crystal	system	functional	remark	result
complex of Hf(SiH3)F3 with HF resulting from gas-phase silyl group transfer between HfF4 and SiH4	singlet state	ωB97X-D3(BJ)	-	interatomic distance R(Hf-F) for the bond cleaved during the reaction 2.40 Å; Hf-F MBO (bond broken on reaction) 0.23; interatomic distance R(H-Si) for the bond cleaved during the reaction 2.39 Å; H-Si MBO (bond broken on reaction) 0.06; Hf-Si bond distance (bond that forms during the reaction) 2.75 Å; Hf-Si MBO (bond formed on reaction) 0.83
Cr–Os pair (neutral atoms, isolated)	lowest-lying state found, measured from the free-atom dissociation limit	scalar-relativistic PBE0	not checked against measurements; lacks spin-orbit coupling, which matters here	interaction potential at an internuclear distance of 1 Å 128.9 eV; interaction potential at an internuclear distance of 1.1 Å 75.44 eV; interaction potential at an internuclear distance of 1.2 Å 43.16 eV; interaction potential at an internuclear distance of 1.3 Å 23.81 eV; interaction potential at an internuclear distance of 1.4 Å 12.48 eV; interaction potential at an internuclear distance of 1.5 Å 5.819 eV
initially clean Rh(111) after adsorption of 1.3 H atoms per nm²	removal of one surface atom as Rh(g), 0.75 nm² slab cell	rev-vdW-DF2//r2SCAN+rVV10	not checked against measurements; an upper bound; its electronic state is in doubt; r2SCAN+rVV10's magnetism here may be an artefact	ΔE_rem (minimum over sites found, any ligands supplied by the surface) 7.40 eV
reaction POF(g) + e⁻ → PO(g) + F⁻(g)	-	r2SCAN-D4//ωB97X-D3(BJ)	not checked against measurements	thermochemical reaction threshold ΔE(0 K) 2.29 eV
surface dissociation step CH3CH* + * → CH3C* + H* on N/Ti-terminated TiN(100)	-	optB88-vdW//rev-vdW-DF2	not checked against measurements	reaction energy for separately adsorbed reactants and products 0.74 eV
gas-phase reaction Hf(MeCp)2Me(OMe) → Hf(MeCp)2Me + OMe	-	PBE0-D3(BJ)	-	d(Hf-O) to the leaving ligand in the reactant 1.934 Å; total Mayer-Wiberg bond order to the leaving ligand 0.99; relaxed bond force constant k_relaxed for the bond that dissociates 313 N/m; net Bader charge on the leaving group in the reactant -0.66 e; vertical electronic dissociation energy (unrelaxed fragments) 491 kJ/mol
reaction MoCp(NH)* → Mo(NH)* + (Cp)* on Mo/N-terminated β-Mo2N(001)	-	harmonic transition-state theory on optB88-vdW//rev-vdW-DF2	the same calculation in rev-vdW-DF2 missed its lab check on barriers; the program warned about an electronic state; the saddle has no imaginary mode on a rigid slab; close to its periodic image, so may depend on the cell's size; a much lower path may exist; DFT didn't follow the whole path	common logarithm of the rate constant of the back reaction in s⁻¹ per site, at 300 °C and unit coverages 7.9
clean Si0.5Ge0.5(001)-(2×1) strained to Si (−2.0%)	reaction Si2H6(g) → Si2H5* + H* (dissociative adsorption) at the two atoms of one dimer (bare Ge and bare Ge), in-plane supercell area 2.36 nm²	transition-state theory on rev-vdW-DF2//r2SCAN+rVV10	r2SCAN+rVV10 missed its lab check on barriers; one random arrangement of the alloy	log10 of the reaction rate per free site in s⁻¹ from the gas at 1 Torr and 400 °C 0.2; log10 of the reaction rate per free site in s⁻¹ from the gas at 1 Torr and 600 °C 0.5; log10 of the reaction rate per free site in s⁻¹ from the gas at 1 Torr and 800 °C 0.7; log10 of the reaction rate per free site in s⁻¹ from the gas at 1 Torr and 1000 °C 0.8; log10 of the rate constant in s⁻¹ from the adsorbed state at 400 °C 7.1; log10 of the rate constant in s⁻¹ from the adsorbed state at 600 °C 8.2
non-crystalline Ga2O3	O atom (bonded to 3 Ga at 1.86 to 1.94 Å), non-defective cell, melt-quench realization 1	LAK on r2SCAN geometries	such values missed their lab check; a learned potential made the glass	¹⁷O C_Q 5.62 MHz
non-crystalline In–Ga–Zn oxide with [In]:[Ga]:[Zn] = 1:2:1	O atom (neighbours Ga at 1.86 Å (which has 3 O), Ga at 1.95 Å (4 O), In at 2.16 Å (5 O); 1.93 Å from the defect) at an O vacancy holding one H (charge 0; as H on metal; the missing O was bonded to 1 In, 1 Ga and 1 Zn; nearest metals In at 2.0 Å, Zn at 2.1 Å, Ga at 2.5 Å, Ga at 3.2 Å and Zn at 3.5 Å)	r2SCAN meta-GGA	a learned potential made the glass; this form is never the stable one in HSE06	integrated s spin density within the atom's PAW sphere 0.003 electrons; p spin population ρp inside the atom's PAW sphere 0.068 electrons
H–Ge pair (neutral atoms, isolated)	energetically most favorable electronic state identified	scalar-relativistic r2SCAN	-	energy of the HOMO with the atoms 1.2 Å apart -4.63 eV; energy of the HOMO with the atoms 1.3 Å apart -4.62 eV
loss of one H atom from adsorbed COH to the Ru(10-15) surface, leaving CO* and H*	-	optB88-vdW//rev-vdW-DF2	the same calculation in rev-vdW-DF2 missed its lab check	forward activation barrier from the adsorbed reactant 0.37 eV